DFT results

- one HCl molecule on free-standing monolayer 1H-MoS2, vacancy of one Mo plus all six S neighbours: RPBE-D3(0) on r²SCAN+rVV10 geometries (remark: r2SCAN+rVV10 missed its lab check on the few such cases measured; the empty opening is metastable; one such state, which may not be the lowest) energy of the dissociatively chemisorbed state relative to the isolated molecule and sheet -3.24 eV